PET-OMat-S (machine-learned potential) gives NiCu4Al2 (space group R3m) (+2.25% biaxial strain in the (0001) plane) a volume per atom of 13.0 Å³/atom. DFT-PBEsol predicts that Ga6AsN5 (space group P31m) has a volume per atom of 12.8 Å³/atom.